DFT results

Al segregated at the Σ9 (114)[1-10] symmetric tilt grain boundary in bcc Mo, area per solute atom of 0.84 nm² by DFT (PBEsol) (remark: only its sign in r2SCAN was checked against measurements) => solute-induced change in the work of separation per solute atom in the Rice-Wang model, lowest-energy site on either fracture surface (negative = embrittling) -0.84 eV
(0001) surface of β-Si3N4 bearing 6.0 NH2 and 6.0 NH per square nanometer, band of the antisymmetric Si-N stretch of NH bonded to two Si (mixed with the rock of NH2 bonded to Si; one mode per cell) at the reacting site after the step N-H* + Hf(NEtMe)4 → N-Hf(NEtMe)3* + HNEtMe, supercell cross-section 1.5 nm² by r2SCAN+rVV10 (remark: the product may have lower forms) => ⟨d⟩ of the stretching bonds 1.708 Å, longitudinal Cartesian force constant between the bonded atoms 20.7 eV/Å², share of the assigned vibration in the band 33 %
the asymmetric 26.5° grain boundary (7 -12 4)/(-13 -6 2) (Σ19) in fcc Ir by RPBE (remark: not checked against measurements) => grain boundary energy 1.91 J/m^2
(O2)_i in low-density a-InGaZnO4 (ρ = 4.75 g cm⁻³), charge -2, as a peroxide ion, with O bonded to In at 2.25 Å, In at 2.27 Å, and O bonded to Zn at 2.01 Å, In at 2.15 Å by r2SCAN meta-GGA (remark: a learned potential made the glass; in a larger cell the conduction band may take its electrons) => internuclear separation of the bonded O–O pair 1.479 Å, harmonic frequency of the defect's highest localized mode with the host clamped 871 cm^-1, average Bader effective charge of the O in question -0.69 e
near-interface V_O, monoclinic HfO2(001) on amorphous SiO2, 2.6 Å into the monoclinic HfO2 from interface 2, at a site bonded to 4 Hf, Fermi level at the VBM of monoclinic HfO2, against O2 molecules by HISS (remark: one site in one model; not checked against measurements) => formation energy of the +2 charge state -2.26 eV, formation energy of the +1 charge state 2.16 eV, formation energy of the 0 charge state 6.83 eV
methylated amorphous SiO2 with 2.8 Si-CH3/nm² and 1.4 OH/nm² (model of SiOCH), reaction O-H* + Hf(OiPr)4 → O-Hf(OiPr)3* + iPrOH (Hf(OiPr)4 = tetraisopropoxohafnium), supercell area 1.45 nm², p_gas = 10 Pa by transition-state theory on HSE06-D3(BJ)//r2SCAN+rVV10 (remark: not checked against measurements; one patch of a glass that a learned potential made; the slab may have a lower form) => Arrhenius activation energy for desorption of the gaseous product at 250 °C 0.80 eV, log10[k_des(product) (s⁻¹)] at 250 °C 10.0
NiSbS (space group P213), r2SCAN structure by DFT (PBEsol) => resistivity–mean free path product, constant-λ approximation 26.3 ×10⁻¹⁶ Ω m²
amorphous Al2O3 with 7.2 OH/nm², reaction O-H* + SnCl4 → O-SnCl3* + HCl, supercell area 1.11 nm², p_gas = 10 Pa by transition-state theory on optB88-vdW//r2SCAN+rVV10 (remark: r2SCAN+rVV10 missed its lab check on sticking probabilities; one patch of a glass that a learned potential made; other bonds change too; the adsorbed product is no minimum; the products lie above the transition state; the slab has a lower form) => log10 of the net rate per site in s⁻¹ at 150 °C, ignoring competing reactions 2.5, log10 of the net rate per site in s⁻¹ at 250 °C, ignoring competing reactions 4.0, log10 of the net rate per site in s⁻¹ at 350 °C, ignoring competing reactions 3.8, log10 of the net rate per site in s⁻¹ at 450 °C, ignoring competing reactions 3.4
GeCl4 adsorbed on H-terminated Si(100)-(2×1) with one H per dimer atom, coverage 0.85 per nm², reacted: split into GeCl3 (on Si) and Cl (on Si), 1 Ge-Cl bond opened by ωB97M-V//r2SCAN+rVV10 (remark: not checked against measurements; other products may be lower) => reactive adsorption energy from the gas (negative if exothermic) -0.95 eV
In-terminated InAs(001) capped with Al2O3, O atom (bonded to 3 Al at 1.81 to 1.92 Å; 5.3 Å into the amorphous Al2O3 from the interface) in a stack by HSE06 ΔSCF (remark: atoms' shifts narrowly missed their lab check; one small model of the interface) => O 1s CLS vs. mean BE inside a-Al2O3 0.01 eV
In-doped 3C-SiC (F-43m) with 3.12% of the C sites substituted (1.5×10²¹ cm⁻³), neutral dopants on a regular lattice, r2SCAN cell of the dopant-free crystal, SOC off by HSE06 on r2SCAN geometries (remark: not checked against measurements) => calculated host bandgap before doping 2.223 eV, calculated Δ(EC − EV) on doping for the host-like band edges 0.325 eV
the reaction SiHCl2* → SiHCl* + Cl* on Ni(111) by rev-vdW-DF2 (remark: this method missed its lab check) => transition-state energy relative to the adsorbed reactant 0.03 eV
gas-phase dissociation HfCpF3 → HfCpF2 + F by r2SCAN-D4//ωB97X-D3(BJ) (remark: not checked against measurements) => bond strength (BDE, 0 K) 6.72 eV
gas-phase dissociative electron attachment e⁻ + InMe(NH2) → InMe⁻ + NH2 by CCSD(T)//ωB97X-D3(BJ) (remark: not checked against measurements) => thermochemical threshold Eth(0 K) 1.44 eV
reaction 5 Al(C2H5)3(g) + 4 Ti(CH3)Cl3(g) → TiAl(s) + 4 Al(C2H5)2(CH3)(g) + 3 TiCl4(g) + 7/2 C2H4(g) + 7/2 C2H6(g) by ωB97M(2) with measured sublimation enthalpies and rev-vdW-DF2's formation energy of the solid (remark: the same calculation in ωB97M-V missed its lab check) => heat of reaction at 298 K (ΔH) -0.67 eV
an isolated pair of neutral O and Tl atoms, lowest electronic state found, head-on collision, by centre-of-mass energy by scalar-relativistic MP2 (remark: not checked against measurements; lacks spin-orbit coupling, which matters here) => distance of closest approach at 1 eV 1.531 Å, distance of closest approach at 3 eV 1.471 Å, distance of closest approach at 10 eV 1.346 Å, distance of closest approach at 30 eV 1.173 Å, distance of closest approach at 100 eV 0.938 Å, distance of closest approach at 300 eV 0.716 Å